First-principles data

Co$_2$GeSe (010) (space group Pmc2$_1$) by r2SCAN+rVV10 → surface energy σ 1.3 J m⁻²
Cu$_{19}$As$_2$ (01$\bar{1}$1) (space group P$\bar{3}$) by DFT-r2SCAN → surface energy σ 1.4 J m⁻²
LiPb$_3$SiS$_4$Br$_3$ (11$\bar{2}$0) (space group P6$_3$) by DFT-r2SCAN → surface energy σ 0.2 J m⁻²
lead chloride iodide (001) (space group P4/nmm) by r2SCAN+rVV10 → surface energy σ 0.2 J m⁻²